{"formula": "bcc W(110) with one adsorbed S atom per cell", "case": "114 Å² surface cell", "xc": "LAK + Boltzmann transport", "remark": "the same calculation in r2SCAN missed its lab check", "diffuseness 1 - p of electron scattering (share of drift momentum lost, 0 if specular)": 0.172, "added resistivity times thickness per surface of a thick film (averaged over current directions) [μΩ cm nm]": 2.80, "added resistivity times thickness per surface of a thick film (current along [001]) [μΩ cm nm]": 3.33, "added resistivity times thickness per surface of a thick film (current along [1-10]) [μΩ cm nm]": 2.28, "diffuse-scattering cross-section per defect [Å²]": 16.3, "rise in resistivity times thickness over the clean surface's, scaled to one defect per nm² [μΩ cm nm]": 2.67}
{"formula": "antiparallel bilayer of SnS2 on GaS sliding from AbbA BaC to AbbA CbA stacking", "case": "bottom-up stacking notation, uppercase anions, strained into a commensurate 1×1 cell", "xc": "LDA", "remark": "not checked against measurements; the LDA lacks long-range dispersion", "interlayer binding energy (in AbbA CbA stacking) [meV/Å²]": 9.52}
{"formula": "Pmmn Cu3Al(100) with 16.3 O atoms per nm², deposited at random and annealed", "case": "mean of 2 samples, 92 Å² surface cell, with the a axis shorter than b", "xc": "r2SCAN + Boltzmann transport", "remark": "this method missed its lab check on pure metals", "diffuseness 1 - p of electron scattering (share of drift momentum lost, 0 if specular)": 0.772, "added resistivity times thickness per surface of a thick film (averaged over current directions) [μΩ cm nm]": 12.91, "added resistivity times thickness per surface of a thick film (current along [001]) [μΩ cm nm]": 12.30, "added resistivity times thickness per surface of a thick film (current along [010]) [μΩ cm nm]": 13.53}
{"formula": "gas-phase dissociation Mo(MeCp)(CO)(NO) → Mo(MeCp)(NO) + CO", "xc": "r2SCAN-D4//ωB97X-D3(BJ)", "remark": "not checked against measurements; the double hybrid and the other functionals disagree; a ground state's spin is unsure", "bond dissociation energy at 0 K [eV]": 2.36}
{"formula": "cleavage of hydrogen from surface-bound CH₃, with CH₂ and H both staying adsorbed, on Al₃Ta(110) terminated by aluminum", "xc": "RPBE//rev-vdW-DF2", "remark": "not checked against measurements", "reaction energy (each species adsorbed separately) [eV]": 0.72}
{"formula": "amorphous SiO2 with 4.1 OH per nm²", "case": "band of the antisymmetric Si-O stretch of O bonded to two Si (mixed with the rock of CH3 bonded to N; one mode per cell) at the reacting site after the step O-H* + SiMe3(NMe2) → O-SiMe2(NMe2)* + CH4, 1.5 nm² cell", "xc": "r2SCAN+rVV10", "remark": "one small patch, and a learned potential made the glass; the product may have lower forms", "mean length of the stretching bonds [Å]": 1.619}
{"formula": "anatase-phase TiO₂", "case": "(001) film at 50% of the full misfit strain on CaRuO₃, space group I41/amd", "xc": "r2SCAN+rVV10", "remark": "not checked against measurements", "share of O in the valence band edge": 0.97, "share of Ti in the conduction band edge": 0.98}
{"formula": "amorphous form of Ga₂O₃", "case": "O atom (bonded to 3 Ga at 1.87 to 1.90 Å), quenched, defect-free, sample ID 2", "xc": "r2SCAN with semicore states", "remark": "such values missed their lab check; a learned potential made the glass", "quadrupole coupling C_Q of ¹⁷O [MHz]": 5.62}
{"formula": "bixbyite Dy2O3", "case": "C on Dy's site, on the 24d site with 6 O neighbours at a mean 2.28 Å, with the pure elements as reservoirs", "xc": "rev-vdW-DF2 with HSE06 band edges", "remark": "the guest's 4f shell is frozen; not checked against measurements", "formation energy with Fermi level in mid gap [eV]": 8.45, "most stable charge with Fermi level in mid gap [e]": 1}
{"formula": "La₅Cu₄P₄O₄Cl₂", "sg": "I4/mmm, #139", "case": "geometry optimized at the r²SCAN level", "xc": "LAK + Boltzmann transport with a constant mean free path", "remark": "the same calculation in r2SCAN missed its lab check; a component's sign depends on the scattering that is assumed; may not be converged; so anisotropic that a polycrystal's value can lie far from the mean; numerically unsure, as it hardly conducts in one direction", "ordinary weak-field Hall coefficient at 295 K (negative if electron-like) (field along a) [×10⁻¹⁰ m³/C]": 72.8, "ordinary weak-field Hall coefficient at 295 K (negative if electron-like) (field along c) [×10⁻¹⁰ m³/C]": 7.73, "ordinary weak-field Hall coefficient at 295 K (negative if electron-like) (averaged over directions) [×10⁻¹⁰ m³/C]": 51.1}
{"formula": "4H-SiC", "sg": "P6₃mc, #186", "case": "boron interstitial defect (Bᵢ), 4H polytype, charge state +1", "xc": "HSE06", "remark": "from a small supercell, whose images affect the defect strongly", "on-site force constant of B (softest direction) [eV/Å²]": 10.9, "on-site force constant of B (intermediate direction) [eV/Å²]": 13.7, "on-site force constant of B (stiffest direction) [eV/Å²]": 13.7}
{"formula": "V₂IrB₂", "sg": "Pnnm, #58", "case": "structure optimized with r2SCAN, axes chosen so that b > a > c", "xc": "PBEsol + Boltzmann transport with a constant mean free path", "remark": "the same calculation in r2SCAN missed its lab check; so anisotropic that a polycrystal's value can lie far from the mean", "apparent carrier density from the size of the mean Hall coefficient at 295 K [×10²² cm⁻³]": 9.86, "Hall mobility at 295 K per nm of mean free path [cm²/(V s)]": 0.477}
{"formula": "gaseous ZrCl4(SMe2)", "case": "name: tetrachloro(dimethyl sulfide)zirconium", "xc": "PBE0-D3(BJ)//ωB97X-D3(BJ)", "remark": "not checked against measurements", "vertical ionization energy [eV]": 9.70, "adiabatic ionization energy (the cation is in loosely held pieces) [eV]": 8.81, "vertical electron affinity [eV]": 0.93, "adiabatic electron affinity [eV]": 1.31, "anion vertical detachment energy [eV]": 1.68}
{"formula": "amorphous SiBCN with 8% H (modelled as Si28B24N54C8H10)", "case": "reaction B-N + NH3 → B-NH2 + H-N of one molecule with one B-N bond, at one 1.45 Å bond picked as typical, with the attacked B bonded to 2 N and 1 C, and the leaving N to 1 B and 2 Si at angles of 104° and 116° to the bond", "xc": "rev-vdW-DF2 on r2SCAN+rVV10 geometries", "remark": "the same calculation in r2SCAN+rVV10 missed its lab check on reaction energies; the glass is a bond-switching model; other bonds change too; this glass's gap and easiest reactions may be those of defects; the attacked bond doesn't fully break", "reaction energy (from the free gas and the empty glass, negative if favourable) [eV]": 0.11}
{"formula": "amorphous In-Ga oxide (In:Ga = 1:2)", "case": "In atom (bonded to 6 O at 2.09 to 2.49 Å), defect-free, quenched sample 1", "xc": "r2SCAN", "remark": "such values missed their lab check, which had only other elements; a learned potential made the glass", "quadrupole coupling C_Q of ¹¹⁵In [MHz]": -283, "field-gradient asymmetry η": 0.51}
{"formula": "wurtzite AlN", "sg": "P63mc", "case": "C on N's site, charge 0, spin 1/2, about Cs symmetry, nucleus: Al with 4 N at 1.89 to 1.91 Å, 2.98 Å from the atom with the most spin", "xc": "DD-PBE0 on HSE06 geometries", "remark": "the isotropic part lacks core polarization", "isotropic ²⁷Al hyperfine coupling a [MHz]": 4.04, "axial ²⁷Al hyperfine coupling b (A∥ = a + 2b) [MHz]": 0.35}